DFT results

r²SCAN+U predicts that a neutral O vacancy in CoGeO3 in C2/c (O-rich) has an E_form of 3.54 eV.